Simulation summary

Calculations on a neutral O vacancy in Y3InO (P63/mmc) (30-atom cell) with r2SCAN+rVV10 yield a density of electronic states g(E) within roughly 0.4 eV on either side of the Fermi level of 0.858 states/eV per atom.
With HSE06, we obtain for Ba(Y) (site 2 of 2) in rhombohedral ZrY2CaO6 (R3) (1 out of 8) (remark: doubtful: it includes the strain energy of another functional's geometry) a ΔE_sub of 5.88 eV.
Calculations on the (010) surface of Ba2HfOS3 (Immm) (10.0 Å film) with r2SCAN+D3(BJ) yield a surface energy of 0.82 J m⁻².
With PBEsol, we obtain for tetragonal Ni2DyP2 (I4/mmm) a magnetic moment of 0.93 μ_B/atom.
Calculations on neutral V(Mn) in orthorhombic Zn2Au5Mn (Pbam) (32-atom supercell, referenced to the pure elements) with PET-OMat-S (machine-learned potential) yield a formation energy of 0.34 eV.
With r²SCAN, we obtain for neutral V(Al) (site 4 of 4) in monoclinic HfAl6SrO12 (C2) (40-atom supercell, referenced to the pure elements) a formation energy of 10.70 eV.
Calculations on Hg substituting for Ga (next to 2 P and 2 Sb) in In3Ga2P3Sb2 (Cm) (1 in 6) with optPBE-vdW yield a computed energy gap between occupied and unoccupied states of 0.000 eV.
With PBEsol, we obtain for tetragonal Sn6InNi4 (I-42m) (remark: without LO-TO splitting) a highest-frequency Γ mode without LO–TO splitting of 234 cm⁻¹.
Calculations on monoclinic BiSbS4 (Cm) with MACE-MPA-0 (machine-learned potential) (remark: doubtful: it includes the strain energy of another functional's geometry) yield an E_f of -0.21 eV atom⁻¹.
Calculations on BeO (P42/mnm) with PBEsol yield a median optical transition energy of 13.66 eV.
Calculations on orthorhombic RhRuZr2 (Amm2) with r²SCAN yield an elastic Debye temperature θ_D of 327.5 K.
Calculations on the (1 0 0) surface of tetragonal CuAuPtTi (I-4m2) (d_slab = 5.8 Å) with MGGAC yield a work function Φ of 4.88 eV.
Calculations on monoclinic CuI2Br (P21/m) with r²SCAN yield a V/N of 32.7 Å^3/atom.
With LDA, we obtain for cubic MnCrV2 (Fm-3m) a density of electronic states g(E) within roughly 0.4 eV on either side of the Fermi level of 0.658 states/eV per atom.
Calculations on Li2Ga2SeTe3 (C2) with AM05 yield an E_f of -0.66 eV atom⁻¹.
With v2-sregTM, we obtain for monoclinic Nb2HfSnS8 (P2/m) a density of electronic states g(E) within roughly 0.4 eV on either side of the Fermi level of 0.435 states/eV per atom.